Calculated properties

NiRhAsO6 (P-31c) by r2SCAN+U => electrons per atom (filled shells, As 4p) 1.1, band centre from the Fermi level (filled shells, As 4p) -6.48 eV, electrons per atom (filled shells, O 2p) 4.9, band centre from the Fermi level (filled shells, O 2p) -3.86 eV
Hf2NiCu3Ga2 (P3m1) by r2SCAN => volume 14.7 Å³ per atom